r²SCAN on HSE06 geometries gives the zinc–vacancy pair in c-Si (charge state -2, S = 1, approximately C_3v symmetry) a net spin on all the Si atoms of 1.99 electrons and a net spin on all the Zn atoms of 0.01 electrons.